Q: What does ωB97M-V/SMD//B3LYP-D4 give for HF/H3O⁺ attack on the Si-O bond of Si(C(CH3)3)(OH)2-OSiH3 in water (cluster model of a low-k dielectric or a silane monolayer) (associative mechanism, not the lowest pathway located, 3 additional explicit waters, preformed etchant complex at 1 mol/L) (remark: this method missed its lab check)?
A: The largest free energy barrier at 25 °C measured from the reactants or any preceding minimum is 75.6 kJ/mol.

Task: estimate the PBE0-D3(BJ)/SMD//B3LYP-D4 result for the aqueous cleavage of the Si-H bond of SiH(OH)2-H by HF2⁻ (3 further explicit waters, etchant at 1 mol/L, associative path) (remark: this method missed its lab check).
Answer: largest free energy barrier at 25 °C measured from the reactants or any preceding minimum 49.6 kJ/mol and log10 k (Eyring, per bond, k in s⁻¹, 25 °C, 1 M etchant) 4.1

Q: What does PBE0-D3(BJ)/SMD//B3LYP-D4 give for the aqueous cleavage of the Si-Ge bond of Si(OH)2F-GeH3 (a cluster model of SiGe) by OH⁻ (3 further explicit waters, etchant at 1 mol/L, associative path) (remark: this method missed its lab check; ωB97M-V's barriers for Ge and SiGe are far above those from measured etch rates)?
A: The largest free energy barrier at 25 °C measured from the reactants or any preceding minimum is 54.6 kJ/mol and the log10 k (Eyring, per bond, k in s⁻¹, 25 °C, 1 M etchant) is 3.2.

Q: What does ωB97M-V/C-PCM//B3LYP-D4 give for aqueous-phase scission of the silicon–oxygen bond in SiF3-OSiH3 (a molecular model for SiO2) by the OH⁻ ion (associative path, 1 extra explicit water, 1 M etchant) (remark: this method missed its lab check; with so few waters the barrier may be far off)?
A: The largest free energy barrier at 25 °C measured from the reactants or any preceding minimum is 84.7 kJ/mol and the log10 k (Eyring, per bond, k in s⁻¹, 25 °C, 1 M etchant) is -2.0.

Q: What does PBE0-D3(BJ)/SMD//B3LYP-D4 give for the aqueous cleavage of the Si-Si bond of SiF-Si at a corner of a ten-atom cage cut from silicon and capped with H, as on a (111) face (a cluster model of silicon) by HF with H3O⁺ (associative mechanism, not the lowest pathway located, 3 additional explicit waters, preformed etchant complex at 1 mol/L) (remark: this method missed its lab check; rough, as a constrained structure stands in for a saddle)?
A: The largest free energy barrier at 25 °C measured from the reactants or any preceding minimum is 135.2 kJ/mol.

Q: What does r2SCAN-D4/SMD//B3LYP-D4 give for the aluminum silicate model compound SiF3-OAl(OH)2(H2O) undergoing Si–O cleavage by HF2⁻ in aqueous medium (extra explicit waters: 3, etchant: 1 M, mechanism: associative) (remark: this method missed its lab check; another path, with a much lower barrier, may be taken instead; the metal has fewer neighbors than in many solids, so may react far more easily than its film; the metal may hold too few waters; forms with a further bridge, which can be much lower, were left out)?
A: The largest free energy barrier at 25 °C measured from the reactants or any preceding minimum is 43.6 kJ/mol and the log10 k (Eyring, per bond, k in s⁻¹, 25 °C, 1 M etchant) is 5.2.

Task: estimate the r2SCAN-D4/SMD//B3LYP-D4 result for acid hydrolysis of the Hf–N bond by aqueous H3O⁺ in the Hf(OH)3-NHHf(OH)3 cluster model of an oxidized hafnium nitride surface (3 additional explicit water molecules, 1 M etchant, hydrolysis) (remark: this method missed its lab check; the vibrations don't confirm a saddle; the metal has fewer neighbors than in many solids, so may react far more easily than its film; the metal may hold too few waters; ωB97M-V's barriers on metals are below measured ones; forms with a further bridge, which can be much lower, were left out).
Answer: largest free energy barrier at 25 °C measured from the reactants or any preceding minimum 51.1 kJ/mol and log10 k (Eyring, per bond, k in s⁻¹, 25 °C, 1 M etchant) 3.8

Q: What does ωB97M-V/C-PCM//B3LYP-D4 give for the aqueous scission of the Si-C bond in SiF3-CH2SiH3, modelling SiC or SiCO, by a pair of HF molecules (3 more waters included explicitly, 1 mol dm⁻³ etchant with its components already associated, proceeds associatively) (remark: this method missed its lab check)?
A: The largest free energy barrier at 25 °C measured from the reactants or any preceding minimum is 155.1 kJ/mol and the log₁₀(k_TST/s⁻¹) per bond (25 °C, [preassociated etchant] = 1 M) is -14.4.

Q: What does ωB97M-V/SMD//B3LYP-D4 give for the aqueous cleavage of the Si-Sb bond of Si(OH)3-SbH2 (a cluster model of antimony-doped silicon) by F⁻ (extra explicit waters: 3, etchant: 1 M, mechanism: associative) (remark: this method missed its lab check)?
A: The largest free energy barrier at 25 °C measured from the reactants or any preceding minimum is 36.8 kJ/mol, the log10 k (Eyring, per bond, k in s⁻¹, 25 °C, 1 M etchant) is 6.3 and the log_10 of the per-bond second-order Eyring rate constant (M⁻¹ s⁻¹) at 25 °C in the dilute limit is 6.3.

Q: What does ωB97M-V/C-PCM//B3LYP-D4 give for Ta–N bond breaking by HF2⁻(aq) in the TaO(OH)2-NHTaO(OH)2 cluster model of an oxidized Ta nitride surface (3 added explicit waters, c(etchant) = 1 mol/L, via initial addition of the new group to the metal) (remark: this method missed its lab check; the metal has fewer neighbors than in many solids, so may react far more easily than its film; the metal may hold too few waters; ωB97M-V's barriers on metals are below measured ones; forms with a further bridge, which can be much lower, were left out)?
A: The largest free energy barrier at 25 °C measured from the reactants or any preceding minimum is 50.9 kJ/mol and the log10 k (Eyring, per bond, k in s⁻¹, 25 °C, 1 M etchant) is 3.9.

Q: What does PBE0-D3(BJ)/SMD//B3LYP-D4 give for the oxidation of the Ge-Ge bond in the GeH(OH)2-GeH3 cluster (a model for germanium) by H2O2 in the presence of HF in aqueous medium (3 additional explicit water molecules, 1 M preassociated etchant, stepwise oxidation) (remark: this method missed its lab check; ωB97M-V's barriers for Ge and SiGe are far above those from measured etch rates)?
A: The largest free energy barrier at 25 °C measured from the reactants or any preceding minimum is 109.8 kJ/mol and the log₁₀(k_TST/s⁻¹) per bond (25 °C, [preassociated etchant] = 1 M) is -6.4.

Q: What does ωB97M-V/C-PCM//B3LYP-D4 give for aqueous-phase scission of the titanium–oxygen bond in Ti(OH)F2-OTi(OH)3 (a molecular model for TiO2) by the HF2⁻ ion (explicit solvation by 3 extra H2O, etchant conc. 1 M, alternate mechanism to the lowest found, via initial addition of the new ligand to the metal) (remark: this method missed its lab check; the metal has fewer neighbors than in many solids, so may react far more easily than its film; the metal may hold too few waters; ωB97M-V's barriers on metals are below measured ones; forms with a further bridge, which can be much lower, were left out)?
A: The largest free energy barrier at 25 °C measured from the reactants or any preceding minimum is 72.4 kJ/mol.

Q: What does ωB97M-V/SMD//B3LYP-D4 give for the aqueous cleavage of the In-O bond of In(OH)2(H2O)-OIn(OH)2(H2O) (a cluster model of In2O3) by NH3 (3 further explicit waters, etchant at 1 mol/L, an alternative to the lowest path found, a path on which the metal first binds the new group) (remark: this method missed its lab check; the metal has fewer neighbors than in many solids, so may react far more easily than its film; the metal may hold too few waters; ωB97M-V's barriers on metals are below measured ones; forms with a further bridge, which can be much lower, were left out)?
A: The largest free energy barrier at 25 °C measured from the reactants or any preceding minimum is 49.8 kJ/mol.

Task: estimate the PBE0-D3(BJ)/SMD//B3LYP-D4 result for nucleophilic cleavage of the Si–Cl bond in Si(SiH3)3–Cl (a cluster model for Si following a halogen etch) by the F⁻ anion in aqueous media (extra explicit waters: 3, etchant: 1 M, mechanism: associative) (remark: this method missed its lab check; rough, as its top isn't a saddle).
Answer: largest free energy barrier at 25 °C measured from the reactants or any preceding minimum 35.8 kJ/mol and log10 k (Eyring, per bond, k in s⁻¹, 25 °C, 1 M etchant) 6.5

Task: estimate the PBE0-D3(BJ)/SMD//B3LYP-D4 result for HF attack on a Ge(OH)3-OGe(OH)3 cluster representing GeO2 with Ge–O bond rupture in aqueous medium (extra explicit waters: 4, etchant: 1 M, mechanism: associative) (remark: this method missed its lab check).
Answer: ΔG‡(25 °C, largest rise from reactants or any earlier minimum, incl. off-path) 37.5 kJ/mol and log10 k (Eyring, per bond, k in s⁻¹, 25 °C, 1 M etchant) 6.2

Task: estimate the ωB97M-V/C-PCM//B3LYP-D4 result for the aqueous cleavage of the Si-O bond of SiF3-OSiH3 (a cluster model of SiO2) by H3PO4 (2 further explicit waters, etchant at 1 mol/L, associative path) (remark: this method missed its lab check).
Answer: largest free energy barrier at 25 °C measured from the reactants or any preceding minimum 61.3 kJ/mol and log10 k (Eyring, per bond, k in s⁻¹, 25 °C, 1 M etchant) 2.1

Task: estimate the r2SCAN-D4/SMD//B3LYP-D4 result for the attack of aqueous OH⁻, accompanied by N(CH3)4⁺, that breaks the Ge–Ge bond of the Ge cluster model Ge(OH)3-GeH3 (3 more waters included explicitly, 1 mol dm⁻³ etchant with its components already associated, proceeds associatively) (remark: this method missed its lab check; ωB97M-V's barriers for Ge and SiGe are far above those from measured etch rates).
Answer: largest free energy barrier at 25 °C measured from the reactants or any preceding minimum 55.4 kJ/mol and log₁₀(k_TST/s⁻¹) per bond (25 °C, [preassociated etchant] = 1 M) 3.1

Task: estimate the PBE0-D3(BJ)/SMD//B3LYP-D4 result for H3PO4 attack on a MoO2(OH)-OMoO2OH cluster representing MoO3 with Mo–O bond rupture in aqueous medium (2 added explicit waters, c(etchant) = 1 mol/L, via initial addition of the new group to the metal) (remark: this method missed its lab check; a lower path may exist; the metal has fewer neighbors than in many solids, so may react far more easily than its film; the metal may hold too few waters; ωB97M-V's barriers on metals are below measured ones; forms with a further bridge, which can be much lower, were left out).
Answer: largest free energy barrier at 25 °C measured from the reactants or any preceding minimum 30.5 kJ/mol and log10 k (Eyring, per bond, k in s⁻¹, 25 °C, 1 M etchant) 7.4

Task: estimate the ωB97M-V/C-PCM//B3LYP-D4 result for the aqueous cleavage of the Ti-N bond of Ti(NH2)3-NHTi(NH2)3 (a cluster model of a nitrogen-rich nitride of Ti) by HO2⁻ (keeping its O-O bond) (3 added explicit waters, c(etchant) = 1 mol/L, via initial addition of the new group to the metal) (remark: this method missed its lab check; the metal has fewer neighbors than in many solids, so may react far more easily than its film; the metal may hold too few waters; ωB97M-V's barriers on metals are below measured ones; forms with a further bridge, which can be much lower, were left out).
Answer: largest free energy barrier at 25 °C measured from the reactants or any preceding minimum 34.7 kJ/mol and log10 k (Eyring, per bond, k in s⁻¹, 25 °C, 1 M etchant) 6.7

Q: What does PBE0-D3(BJ)/SMD//B3LYP-D4 give for aqueous-phase Si–N bond breaking by H3PO4 in silicon nitride modeled by the SiF3-N(SiH3)2 cluster (extra explicit waters: 2, etchant: 1 M, mechanism: associative) (remark: this method missed its lab check; ωB97M-V's Si-N barriers are far below those from measured etch rates)?
A: The largest free energy barrier at 25 °C measured from the reactants or any preceding minimum is 42.9 kJ/mol and the log10 k (Eyring, per bond, k in s⁻¹, 25 °C, 1 M etchant) is 5.3.

Q: What does ωB97M-V/SMD//B3LYP-D4 give for the aqueous cleavage of the Si-O bond of Si(OH)3-OSiH3 (a cluster model of SiO2) by H3PO4 (6 further explicit waters, etchant at 1 mol/L, associative path) (remark: this method missed its lab check)?
A: The largest free energy barrier at 25 °C measured from the reactants or any preceding minimum is 65.3 kJ/mol, the log10 k (Eyring, per bond, k in s⁻¹, 25 °C, 1 M etchant) is 1.4 and the log_10 of the per-bond second-order Eyring rate constant (M⁻¹ s⁻¹) at 25 °C in the dilute limit is 1.4.

Task: estimate the PBE0-D3(BJ)/SMD//B3LYP-D4 result for the aqueous cleavage of the Si-N bond of Si(OPO(OH)2)(OH)2-NHSiH3 (a cluster model of nitride in phosphoric acid) by HF2⁻ with NH4⁺ (3 further explicit waters, etchant at 1 mol/L, its parts already together, associative path) (remark: this method missed its lab check; ωB97M-V's Si-N barriers are far below those from measured etch rates).
Answer: largest free energy barrier at 25 °C measured from the reactants or any preceding minimum 21.9 kJ/mol and log₁₀(k_TST/s⁻¹) per bond (25 °C, [preassociated etchant] = 1 M) 9.0

Task: estimate the ωB97M-V/C-PCM//B3LYP-D4 result for cleavage of the Si–O bond in Si(OH)F2-OH by HF in combination with H3PO4, in aqueous solution (3 more waters included explicitly, 1 mol dm⁻³ etchant with its components already associated, proceeds associatively) (remark: this method missed its lab check).
Answer: largest free energy barrier at 25 °C measured from the reactants or any preceding minimum 43.5 kJ/mol and log₁₀(k_TST/s⁻¹) per bond (25 °C, [preassociated etchant] = 1 M) 5.2

Q: What does DLPNO-CCSD(T)/CBS//B3LYP-D4 plus ωB97M-V/SMD solvation give for Si-C scission of Si(OH)3-CH2F by F⁻ in water, modelling a low-k film before or after plasma exposure (extra explicit waters: 3, etchant: 1 M, mechanism: associative) (remark: this method missed its lab check)?
A: The largest free energy barrier at 25 °C measured from the reactants or any preceding minimum is 127.2 kJ/mol and the log10 k (Eyring, per bond, k in s⁻¹, 25 °C, 1 M etchant) is -9.5.

Task: estimate the ωB97M-V/C-PCM//B3LYP-D4 result for the aqueous oxidation of the Si-H bond of Si(SiH3)(OH)2-H (a cluster model of silicon) by ClO⁻ (3 further explicit waters, etchant at 1 mol/L, multistep oxidation) (remark: this method missed its lab check; only the oxidant's O transfer was searched, and its Cl transfer may be much faster).
Answer: largest free energy barrier at 25 °C measured from the reactants or any preceding minimum 61.3 kJ/mol and log10 k (Eyring, per bond, k in s⁻¹, 25 °C, 1 M etchant) 2.0

Q: What does r2SCAN-D4/SMD//B3LYP-D4 give for the aqueous oxidation of the Si-Ge bond of Si(OH)3-GeH3 (a cluster model of SiGe) by H2O2 with HF (3 further explicit waters, etchant at 1 mol/L, its parts already together, an alternative to the lowest path found, multistep oxidation) (remark: this method missed its lab check; ωB97M-V's barriers for Ge and SiGe are far above those from measured etch rates)?
A: The largest free energy barrier at 25 °C measured from the reactants or any preceding minimum is 65.4 kJ/mol.

Q: What does r2SCAN-D4/SMD//B3LYP-D4 give for Si–N bond cleavage in SiF3-N(SiH3)2 (silicon nitride cluster model) via acid hydrolysis with aqueous H3O⁺ (associative path, 1 extra explicit water, 1 M etchant) (remark: this method missed its lab check; with so few waters the barrier may be far off; ωB97M-V's Si-N barriers are far below those from measured etch rates)?
A: The largest free energy barrier at 25 °C measured from the reactants or any preceding minimum is 93.0 kJ/mol and the log10 k (Eyring, per bond, k in s⁻¹, 25 °C, 1 M etchant) is -3.5.

Task: estimate the ωB97M-V/C-PCM//B3LYP-D4 result for the breaking of the Ge-O bond in a cluster model of SiGe oxide, Ge(OH)3-OSiH3, on reaction with H3PO4 in the aqueous phase (etchant conc. 1 M, 2 added explicit waters, 2nd alternate to the lowest path located, associative type) (remark: this method missed its lab check).
Answer: largest free energy barrier at 25 °C measured from the reactants or any preceding minimum 57.7 kJ/mol

Q: What does ωB97M-V/SMD//B3LYP-D4 give for the aqueous cleavage of the In-N bond of In(OH)F(H2O)-NHIn(OH)2(H2O) (a cluster model of InN) by H3PO4 (3 further explicit waters, etchant at 1 mol/L, a path on which the metal first binds the new group) (remark: this method missed its lab check; the metal has fewer neighbors than in many solids, so may react far more easily than its film; the metal may hold too few waters; ωB97M-V's barriers on metals are below measured ones; forms with a further bridge, which can be much lower, were left out)?
A: The ΔG‡(25 °C, largest rise from reactants or any earlier minimum, incl. off-path) is 76.7 kJ/mol and the log10 k (Eyring, per bond, k in s⁻¹, 25 °C, 1 M etchant) is -0.6.

Task: estimate the LC-ωPBE-D3(BJ)/SMD//B3LYP-D4 result for the aqueous cleavage of the Ta-O bond of TaO(OH)2-OTaO(OH)2 (a cluster model of Ta2O5) by water (3 further explicit waters, in pure water, hydrolysis) (remark: this method missed its lab check; the metal has fewer neighbors than in many solids, so may react far more easily than its film; the metal may hold too few waters; ωB97M-V's barriers on metals are below measured ones; forms with a further bridge, which can be much lower, were left out).
Answer: largest free energy barrier at 25 °C measured from the reactants or any preceding minimum 56.1 kJ/mol and log10(k_Eyring/s⁻¹) per bond at 25 °C in pure water 3.0

Task: estimate the ωB97M-V/C-PCM//B3LYP-D4 result for HF2⁻-induced Ge–Ge cleavage of Ge(GeH3)(OH)2-GeH3 in water (cluster model for Ge) (associative path, 1 extra explicit water, 1 M etchant) (remark: this method missed its lab check; with so few waters the barrier may be far off; ωB97M-V's barriers for Ge and SiGe are far above those from measured etch rates).
Answer: largest free energy barrier at 25 °C measured from the reactants or any preceding minimum 110.7 kJ/mol and log10 k (Eyring, per bond, k in s⁻¹, 25 °C, 1 M etchant) -6.6

Q: What does PBE0-D3(BJ)/SMD//B3LYP-D4 give for the breaking of the Si-O bond in a cluster model of SiO2, Si(OH)F2-OSiH3, on reaction with F⁻ in the aqueous phase (extra explicit waters: 4, etchant: 1 M, mechanism: associative) (remark: this method missed its lab check)?
A: The largest free energy barrier at 25 °C measured from the reactants or any preceding minimum is 61.3 kJ/mol and the log10 k (Eyring, per bond, k in s⁻¹, 25 °C, 1 M etchant) is 2.1.